Calculated properties

Task: estimate the HSE06 result for hydrogen interstitial near the heterointerface of an amorphous Al2O3 film on amorphous SiO2 (4.7 Å deep in the amorphous SiO2 measured from interface #1, number of bonds: 1 to O for charge +1 e, 1 to Si for charge -1 e) (remark: one site in one model; shallow levels aren't counted; includes a wider rearrangement of the stack).
Answer: equilibrium charge state for E_F = E_VBM of a-Al2O3 1 e and most stable charge state when E_F lies at the CBM of a-Al2O3 -1 e

Task: estimate the HSE06 result for Re_Ga in 3C-gallium(III) phosphide (lowest-energy configuration for each charge state) (remark: not checked against measurements).
Answer: relaxation volume for q = +1, E_F at the VBM 0.6 Å3, relaxation volume at charge +1, Fermi level at the bottom of the conduction band -2.6 Å3, ∂E^f/∂ε_biax, (001) plane, tensile ε > 0, q = +1, E_F = VBM -4 meV/% and dE^f/dε under [110] uniaxial tension, charge state +1, E_F = E_V -2 meV/%

Task: estimate the r²SCAN result for As-site S at the 30° Al-core Shockley partial in aluminum arsenide (space group F-43m, no. 216) (Burgers vector 1/6⟨112⟩, line along ⟨110⟩, glide plane (111), core structure: glide set, with its core atoms paired along the line, one defect per 16.1 Å of line) (remark: this method missed its lab check in Si; includes the potential of a charged line, which depends on the cell).
Answer: defect–dislocation interaction energy at defect charge q = +1, with attraction counted as positive 0.53 eV

Task: estimate the LAK on r2SCAN geometries result for an O atom (bonded to 2 Ga and 1 Zn; 3.04 Å from the defect) at interstitial H (charge -1; as H on metal; nearest metals Ga at 1.6 Å, In at 2.1 Å, Zn at 2.9 Å, Zn at 3.4 Å and Zn at 3.4 Å) in a-In–Ga–Zn–O with cation ratio In:Ga:Zn = 1:2:1 (remark: such values missed their lab check; a learned potential made the glass; usually not the lowest form at this charge; includes a lasting rearrangement of the glass).
Answer: ¹⁷O NMR quadrupolar coupling parameter C_Q 5.45 MHz

Q: What does DD-RSH-CAM give for Ru on Al's site in Ga7AlAs8 (space group F-43m) (an ordered alloy) (remark: unreliable, as a larger cell changes the relaxation energy greatly)?
A: The lattice relaxation energy for electron capture by the +1 charge state is 0.18 eV and the mean phonon energy E_ph for capture of an electron by the +1 charge state is 23 meV.

Task: estimate the RPBE//rev-vdW-DF2 result for the reaction W(CO)4* → W(CO)3* + CO* on W(110) (remark: this method puts whole depositions too far uphill; a ligand is bound by another atom than usual).
Answer: reaction energy with each species adsorbed separately -0.21 eV

Q: What does r²SCAN give for O on N's site next to S on N's site in BN (space group F-43m) (in its lowest form at each charge) (remark: not checked against measurements)?
A: The lowest eigenvalue of the elastic dipole tensor in charge state 0 (positive for lattice expansion) is 11.8 eV, the median of the three elastic dipole tensor eigenvalues for the defect with charge 0 (positive when the crystal tends to expand) is 26.5 eV and the highest principal component of the elastic dipole tensor, P_max (charge state 0, positive for expansion of the host) is 58.5 eV.

Task: estimate the PBEsol on HSE06 geometries result for Ir_Ti in tetragonal STO (charge +1, spin 1, about C1 symmetry, nucleus: O with 1 Ir at 1.96 Å, 1 Ti at 2.00 Å and 2 Sr at 2.65 to 2.75 Å, 1.96 Å from the atom with the most spin, mean of 2 alike) (remark: some of the distortion may be the host's own).
Answer: ¹⁷O isotropic hyperfine coupling constant -0.94 MHz, electron–nuclear dipolar coupling constant T for ¹⁷O (A∥ = A_iso + 2T) -5.51 MHz, electric quadrupole interaction constant eQV_zz/h of O-17 -5.50 MHz and ∫(ρ↑ − ρ↓) dV over the atom's Voronoi cell 0.075 electrons

Task: estimate the HSE06 result for the (Ga_Al–Ga_Al) defect complex in α-aluminum oxide (space group R-3c, no. 167) (charge -1, spin 1/2, about C1 symmetry, nucleus: Ga with 4 O at 1.98 to 2.27 Å, part of the defect and with the most spin) (remark: this charge is never the stable one; the isotropic part lacks core polarization).
Answer: ⁶⁹Ga principal hyperfine coupling constant (smallest in magnitude) 9017 MHz, ⁶⁹Ga A-tensor eigenvalue of intermediate magnitude 9018 MHz and largest-magnitude principal value of the ⁶⁹Ga hyperfine tensor 9029 MHz

Task: estimate the HSE06 (partly with r2SCAN force constants) + T-matrix and Boltzmann transport result for Ni_Ga in wurtzite gallium(III) nitride (charge state -1, 2 unpaired electrons, free-carrier scattering neglected, defect concentration 1 × 10²⁰ cm⁻³) (remark: the same calculation in r2SCAN missed its lab check on dopants that give free carriers; the defect's scattering is probably a little low; leaves out scattering by the defect's spin or reorientation; from a small supercell, whose images affect the defect strongly).
Answer: κ_lat perpendicular to c at 300 K 127 W/(m·K) and lattice thermal conductivity along the c axis at 300 K 136 W/(m·K)

Q: What does r2SCAN+rVV10 give for the band of the O-H stretch of weakly hydrogen-bonded OH bonded to Si (the lower in wavenumber of 2 such; 2 modes per cell) at the reacting site before the step O-H* + HfCp(NMe2)3 → O-Hf(C5H5)(NMe2)2* + HNMe2 on SiO2(101) (α-cristobalite, 4.9 single silanols/nm²) (computational cell 1.6 nm² in area)?
A: The average length of the stretching bonds is 0.968 Å, the Cartesian harmonic force constant k coupling the two atoms along their bond is 47.1 eV/Å² and the hydrogen-bonded H···O separation is 2.30 Å.

Q: What does LC-ωPBE-D3(BJ)/SMD//B3LYP-D4 give for Si–Si bond oxidation in Si(SiH3)3-SiH3 (Si cluster model) by aqueous ClO⁻ (stepwise oxidation mechanism, 3 additional explicit waters, etchant concentration 1 mol/L) (remark: this method missed its lab check; no saddle was found, so a constrained structure stands in for it)?
A: The ΔG‡(TS1) vs. separated reactants (Si–O formation, 25 °C) is 49.2 kJ mol⁻¹.